Simulation summary

## orthorhombic Cd<sub>3</sub>F<sub>2</sub>Br<sub>2</sub>Cl<sub>2</sub> (space group Fmmm, orthorhombic), -1% strain applied along the [001] axis
CHGNet 0.3.0 (machine-learned potential) results
E<sub>strain</sub>: 0.352 meV per atom
σ (uniaxial, tension positive): -0.328 GPa

## monoclinic Ti<sub>2</sub>SiGe (space group P2/m, monoclinic), -2.4% strain applied along the [100] axis
GGA-PBEsol results
density of states within about 0.2 eV of the Fermi energy: 0.548 states/eV per atom
E<sub>strain</sub>: 4.750 meV per atom
σ (uniaxial, tension positive): -4.063 GPa

## MoReSe<sub>4</sub>, nanosheet
GGA-PBEsol results
density of states within about 0.2 eV of the Fermi energy: 0.425 states/eV per atom

## orthorhombic CaTi<sub>2</sub>S<sub>4</sub> (space group Imma, orthorhombic)
GGA-PBEsol results
density of states within about 0.4 eV of the Fermi energy: 0.639 states/eV per atom
spin polarization near the Fermi level: 55.41 %
maximum local spin moment: 0.777 μB
energy relative to the P2/m phase: 224.9 meV per atom

## tetragonal SnCdO<sub>2</sub> (space group P4mm, tetragonal), at p = 4 GPa
optB88-vdW results
mean atomic volume: 16 Å^3/atom

## hexagonal WMoO<sub>4</sub> (space group P-6m2, hexagonal), -2% (0001) biaxial strain
optB88-vdW results
CBM effective mass: 0.68 m_0

## orthorhombic HfZr<sub>3</sub>S<sub>8</sub> (space group Pmmm, orthorhombic)
PW91 results
density of states within about 0.4 eV of the Fermi energy: 0.232 states/eV per atom

## CdSbSnBr (space group Pmmn), +1.5% uniaxial strain along [010], other dimensions held
GGA-PBEsol results
avg. NN distance r<sub>NN</sub>: 3.036 Å
minimum first-shell coordination distance d<sub>min</sub> of Cd: 2.949 Å
longest center-to-vertex distance in the Cd coordination polyhedron: 3.010 Å